## Ta2Nb3 (I4/mmm)
LDA results
electronic DOS in a window of about ±0.2 eV centered on the Fermi energy: 1.425 states/eV per atom